{"formula": "ordered TlBr0.8I0.2", "sg": "C2/m", "xc": "DFT (PBEsol)", "enthalpy of formation [eV/atom]": -0.9}
{"formula": "Ti5Ni4P4", "sg": "P-1", "xc": "BEEF-vdW", "density of states within about 0.4 eV of the Fermi energy [states/eV per atom]": 0.709}
{"formula": "Zr3Ni4Ge2Si2", "sg": "C2/m", "xc": "DFT (r2SCAN)", "lattice parameter a [Å]": 7.509, "lattice parameter b [Å]": 12.83, "cell parameter along the c axis [Å]": 3.872}
{"formula": "Ti4SnBiN2", "sg": "P-6m2", "case": "neutral N monovacancy (V_{N}), 32-atom supercell, elemental reference states", "xc": "DFT-LDA", "remark": "doubtful: it includes the strain energy of another functional's geometry", "formation energy [eV]": 5.3}
{"formula": "chalcopyrite AgAlS2", "sg": "I-42d", "case": "Sb substituting for S, 1 in 16", "xc": "DFT (PBEsol)", "net spin magnetic moment per cell [μB]": 0.998, "largest local magnetic moment (spin contribution) [μB]": 0.216}
{"formula": "Mg8Ag6Sn", "sg": "R-3", "xc": "optPBE-vdW", "density of states within about 0.4 eV of the Fermi energy [states/eV per atom]": 0.343}
{"formula": "Hf3ZrSe8", "sg": "R-3m", "xc": "PBE0-1/3", "remark": "doubtful: it includes the strain energy of another functional's geometry", "mixing enthalpy with respect to R-3m ZrSe2 and R-3m HfSe2 [meV per atom]": 0.467}
{"formula": "MgCd2SSe2", "sg": "Immm", "case": "neutral Cd monovacancy (V_{Cd}), 30-atom supercell, elemental reference states", "xc": "hybrid DFT (HSE06)", "remark": "doubtful: it includes the strain energy of another functional's geometry", "formation energy [eV]": 3.4}
{"formula": "CsVS3", "case": "(100)-oriented film, film thickness ~10 Å, plane indexed on the ordered lattice, O replacing the outermost S atoms", "xc": "DFT (PBEsol)", "magnetic moment per atom [μB per atom]": 0.1}
{"formula": "SrFe2P4", "sg": "I4/mmm", "case": "As substituting for P, 1 in 16", "xc": "DFT (r2SCAN)", "density of states within about 0.4 eV of the Fermi energy [states/eV per atom]": 0.528}
{"formula": "YFeAl4", "sg": "Pmma", "xc": "PET-OMat-S (machine-learned potential)", "shear modulus (VRH average) [GPa]": 63.46, "Hill-averaged Young's modulus [GPa]": 155.0, "νH": 0.221, "polycrystalline longitudinal sound velocity [km s⁻¹]": 6.610, "polycrystalline transverse sound velocity [km s⁻¹]": 3.954, "θD^el [K]": 504.4}
{"formula": "Sr3BeN2O", "sg": "P4/mmm", "case": "(110) face, film 10.6 angstroms in thickness", "xc": "hybrid DFT (HSE06)", "VBM depth below vacuum [eV]": 3.3}